First-principles data

Mo (molybdenum) (Im-3m, No. 229), substitutional Ge on the Mo site at the 1/2⟨111⟩ screw dislocation, b = 1/2⟨111⟩, line direction ⟨111⟩, defect spacing of 8.1 Å along the line / DFT-PBEsol / nearest-neighbor distance of Ge in the bulk 2.73 Å / Löwdin atomic charge on Ge (bulk) -0.48 e
AlAs (aluminium arsenide) (F-43m, No. 216), Ge substituting for Al at the (110) antiphase boundary, with an in-plane translation away from the ideal structure, q = +1 / DFT-r2SCAN / nearest-neighbour distance of Ge at the site closest to the fault plane 2.459 Å / nearest-neighbor distance of Ge far from the fault 2.455 Å
Si (elemental silicon) (Fd-3m, No. 227), germanium replacing silicon at the Shockley partial of 90° character, Burgers vector 1/6⟨112⟩, line along ⟨110⟩, glide plane (111), core structure: glide set, with the double-period reconstruction, one defect per 15.4 Å of line / DFT-r2SCAN / dNN(Ge) at the dislocation core, q = 0 2.41 Å / q_Löwdin(Ge) at the dislocation core, defect charge q = 0 -0.07 e / distance of the lowest-energy site from the dislocation core centre, charge state 0 4.2 Å / percentage excess in Voronoi volume, in the pristine core, at its preferred site in charge state 0 6.6 %
GaN (gallium mononitride) (P63mc, No. 186), Ge substituting for Ga at a c-type threading screw dislocation (TSD), b = [0001], u = [0001], lowest-energy core of those found, linear defect density 1/(10.4 Å) / DFT-r2SCAN / dNN(Ge) at the dislocation core, q = +1 1.86 Å / q_Löwdin(Ge) at the dislocation core, defect charge q = +1 0.84 e / distance of the lowest-energy site from the dislocation core centre, charge state +1 0.9 Å / percentage excess in Voronoi volume, in the pristine core, at its preferred site in charge state +1 9.0 %
W (wolfram) (Im-3m, No. 229), Ge_W at the 71° mixed 1/2⟨111⟩ dislocation, Burgers vector b = 1/2⟨111⟩, ξ = ⟨111⟩, glide on (110), linear defect density of 1 per 8.2 Å / DFT-PBEsol / shortest interatomic distance to Ge at the core 2.47 Å / net charge of Ge at the dislocation core from Löwdin population analysis -0.41 e / lowest-energy site to core center distance 1.2 Å / excess Voronoi volume of its most stable site in the clean dislocation core -3.1 %
SiC (F-43m), Ge on C's site at the antiphase boundary on (110), after sliding sideways from the ideal structure, charge 0 / DFT-r2SCAN / nearest-neighbour distance of Ge at the site closest to the fault plane 1.907 Å / nearest-neighbor distance of Ge far from the fault 2.163 Å / relaxation volume Ω_rel in the bulk-like region distant from the fault 16.7 Å^3
Al (Fm-3m), Ge on Al's site at the top of the slip by 1/6[11-2] on (111) / DFT-r2SCAN / nearest-neighbour distance of Ge at the site closest to the fault plane 2.802 Å / nearest-neighbor distance of Ge far from the fault 2.84 Å / relaxation volume Ω_rel in the bulk-like region distant from the fault 1.8 Å^3